crystal & system & theory & energy difference ΔE with respect to the unstrained lattice [meV per atom] & half-trace of the in-plane stress tensor (compression negative) [GPa] \\
\hline
FeSi-type CrSi & (110) biaxial strain, ε$_∥$ = +3%, ε$_⊥$ = 0 & PET-OMat-S (machine-learned potential) & 26.52 & 10.86 \\